According to r2SCAN+rVV10, S/RuAl(110) with 12.0 S atoms nm⁻² adsorbed on the originally clean surface (1.00 nm² surface cell) (remark: a rebuilt layer, which a real surface needn't reach; from a provisional projection; r2SCAN+rVV10's magnetism here may be an artefact) has a mean ICOHP of the intact Ru–Al back bonds before modification, for surface Ru bonded to 3 S of the added atoms of -1.91 eV and a final-state average ICOHP of the unbroken back bonds to Al of surface Ru atoms having 3 added S neighbours of -1.55 eV. At the ωB97M-V//ωB97X-D3(BJ) level, the gas-phase dissociation Mo(OMe)3⁻ → Mo(OMe)2 + OCH3⁻ (remark: not checked against measurements; a ground state's spin is unsure) shows a D(0 K) of 2.79 eV. According to r2SCAN+rVV10 on rev-vdW-DF2 geometries, an ordered monolayer of the thiol C2H6S (R-SH → RS* + H*, R = ethyl, H* on a surface anion) on bare α-Al2O3(0001) (3.41 molecules per nm², 2 per cell) (remark: not checked against measurements) has an average reaction energy per adsorbate (uncoated surface and gas as reference, negative = favourable) of -1.66 eV. According to DFT (LDA), Zn/Nb-substituted SrTiO3 in the perovskite structure (1 Ti-site Zn and 2 Ti-site Nb per 4 f.u.) (minimum-energy configuration among those sampled, fully optimized, P1 symmetry, a ≤ b ≤ c in pseudocubic notation) (remark: the same calculation in PBEsol on the r2SCAN+rVV10 structure missed its lab check) has an ε∞,aa of 5.38, a high-frequency dielectric constant along b of 5.37 and an electronic (ion-clamped) permittivity along c of 5.41. At the DFT (r2SCAN) level, an O atom (bonded to 1 In, 1 Ga and 2 Zn; 3.46 Å from the defect) at an O vacancy holding one H (charge -1; as H on metal; the missing O was bonded to 1 In, 1 Ga and 1 Zn; nearest metals Zn at 1.5 Å, Ga at 1.9 Å, In at 2.2 Å, Zn at 2.7 Å and In at 3.1 Å) in reduced-density amorphous InGaZnO4 (ρ = 5.24 g cm⁻³) (remark: not checked against measurements; a learned potential made the glass; metals trap two of the electrons, and in HSE06 such forms are almost never as stable as charge +1; without the cell's charged background, about 0.2 eV higher per unit of positive charge; with the core hole its sign may differ) shows an initial-state ΔBE(O 1s) vs. the O mean in the defect-free film of 0.05 eV and an initial-state chemical shift of the O 1s XPS binding energy from the same atom's defect-free value of -0.46 eV. At the DFT (r2SCAN) level, S(O) in MgO (magnesia) [Fm-3m, no. 225] (ground-state structure at each charge state q) (remark: not checked against measurements) shows a relaxation volume in charge state +2 with the Fermi level at the valence band maximum of 21.4 Å³, a trace of the relaxation volume tensor for q = +2, EF at the CBM of 41.0 Å³, a (dE_f/dε_∥)_min over orientations, (001) biaxial strain, tension positive, q = +2, EF = E_VBM of -326 meV/%, a maximum dE_f/dε over defect orientations for biaxial tensile strain in the (001) plane, q = +2, EF at the VBM of -301 meV/%, a strain derivative of the defect formation energy for uniaxial stress along [110] (tensile strain positive), charge state +2, EF at the VBM, minimum over defect orientations of -266 meV/% and an upper limit over orientations of the formation energy vs. tensile strain slope, uniaxial stress along [110], charge +2, Fermi energy at the valence band edge of -44 meV/%. At the HSE06 ΔSCF on r2SCAN geometries level, an O atom (of a hydroxyl; neighbours Zn at 2.09 Å (which has 5 O), In at 2.18 Å (6 O), In at 2.34 Å (6 O); H at 0.994 Å; 0.99 Å from the defect) at interstitial H (charge +1; as a hydroxyl; nearest metals Zn at 2.3 Å, In at 2.6 Å, In at 2.6 Å, Zn at 2.6 Å and In at 3.0 Å) in amorphous 4:2:3 indium-gallium-zinc oxide (remark: a learned potential made the glass; the structure isn't a minimum in HSE06; includes a lasting rearrangement of the glass; without the cell's charged background, about 0.2 eV higher per unit of positive charge) shows an O 1s core-level binding energy shift relative to the O average in the defect-free film of 0.95 eV. At the harmonic transition-state theory on optB88-vdW//rev-vdW-DF2 level, the reaction Ru(C2H5)(CO)* → Ru(C2H5)* + CO* on Ru(10-11) (remark: the same calculation in rev-vdW-DF2 missed its lab check on barriers) shows a log10 of the rate constant of the forward reaction in s⁻¹ at 200 °C of 13.0, a log10 of the rate constant of the forward reaction in s⁻¹ at 300 °C of 13.1, a log10 of the rate constant of the forward reaction in s⁻¹ at 400 °C of 13.1 and a common logarithm of the rate constant of the back reaction in s⁻¹ per site, at 300 °C and unit coverages of 8.9. At the r2SCAN+rVV10 level, monoclinic (P21/c) HfO2 with Ga on 9.38% of the cation sites and P on 9.38% of the cation sites (stress-free, one quasi-random Hf26Ga3P3O64 cell) shows an average clamped static dielectric constant of 16.9, a minimum principal static dielectric constant (clamped, constant strain) of 14.5, an intermediate principal low-frequency dielectric constant at constant strain, ionic plus electronic of 16.1 and a maximum principal value of the clamped static dielectric tensor (constant strain) of 20.1. According to r2SCAN-D4/SMD//B3LYP-D4 with no outer waters, the aqueous conversion of [Cr(C2H4O7P2)(H2O)4]⁻ (octahedral, quartet, ligand bound by 2 phosphoryl O, protonated at alcohol O) to [Cr(C2H4O7P2)(H2O)3]⁻ (octahedral, quartet, ligand bound by 1 alcohol O and 2 phosphoryl O, protonated at phosphoryl O) (balanced by liquid water; ligand, in any protonation state: 1-hydroxyethane-1,1-diphosphonate) (remark: not checked against measurements) has a Gibbs energy change under standard-state conditions at 25 °C of 3.3 kJ mol⁻¹. At the r2SCAN+rVV10 level, perovskite CaTiO3 with 1 Al for Ti and 1 interstitial H in 8 formula units (lowest arrangement found, stress-free, space group P1) (remark: not checked against measurements) shows a maximum displacement of oxygen atoms from their ideal sites of 0.51 Å, an average bond length dav of H of 0.974 Å, a min. H bond length of 0.974 Å and an effective number of nearest neighbors around H of 1. According to r2SCAN+rVV10//rev-vdW-DF2, the reaction Ni(Cp)* → Ni* + (Cp)* on Ni/Si-terminated NiSi(111) (remark: this method puts whole depositions too far uphill) has an energy change of the surface reaction, each species adsorbed on its own of -0.38 eV. According to transition-state theory on r2SCAN+rVV10, the reaction SiPh(OMe)3 → C9H13O3Si* + H* (by C-H scission, with the H going to the surface's N; SiPh(OMe)3 = trimethoxy(phenyl)silane) on TiN(100) (clean surface) (supercell area 1.16 nm², p_gas = 10 Pa) (remark: this method missed its lab check on sticking probabilities; crowded by its periodic images; the product can fall back, so it assumes a further step that takes 1 s; with estimated vibrations) has a log10 of the net rate per site in s⁻¹ at 150 °C, ignoring competing reactions of -11.2, a log10 of the net rate per site in s⁻¹ at 250 °C, ignoring competing reactions of -8.6, a log10 of the net rate per site in s⁻¹ at 350 °C, ignoring competing reactions of -6.9 and a log10 of the net rate per site in s⁻¹ at 450 °C, ignoring competing reactions of -7.3. At the DFT (r2SCAN) level, W(V) in V2N (divanadium nitride) [P-31m, no. 162] shows a W Bader charge of 0.34 e, a W magnetic moment of 0.0 μB, a relaxation volume ΔV_rel of 3.2 Å³ and a d_min(W-N) of 2.02 Å. According to scalar-relativistic MP2, an isolated B⁰–Ar⁰ atom pair (different orbitals for different spins, lowest state found) (remark: unlike r2SCAN's) has a difference between the numbers of majority- and minority-spin electrons at 0.7 Å of 1. According to rev-vdW-DF2, the reaction Ir(acac)(CO)2* + H* → Ir(CO)2* + Hacac* on Si-terminated IrSi(011) (axes b < a < c) (Hacac: acetylacetone (enol), acac: acetylacetonate) (remark: this method missed its lab check; only an estimate, as no saddle converged) has an ETS − EIS, with the reactants adsorbed separately as the initial state of 1.30 eV.